First-principles data

Crystal	System	Method	Remark	Initial-state O 1s core-level binding energy shift relative to pristine bulk for an atom 2.1 Å from the defect center (3rd highest value among 3 inequivalent site types at that distance) [eV]	Initial-state O 1s core-level binding energy shift relative to the pristine crystal for an atom 2.1 Å from the defect center (2nd highest value among 3 inequivalent site types at that distance) [eV]	Initial-state O 1s core-level binding-energy shift relative to the perfect crystal (single atom 2.1 Å from the defect center, highest value among 3 inequivalent sites at that distance) [eV]	ΔEB(O 1s) w.r.t. perfect bulk (initial-state approx., 1 atom, 2.2 Å from defect center) [eV]	ΔEB(O 1s) w.r.t. perfect bulk (initial-state approx., 1 atom, 2.3 Å from defect center) [eV]	ΔEB(O 1s) w.r.t. perfect bulk (initial-state approx., 1 atom, 2.7 Å from defect center) [eV]
m-HfO2	Hf self-interstitial (Hf_{i}), q = 0	r2SCAN	such values missed their lab check	0.36	0.46	0.56	0.47	0.46	0.21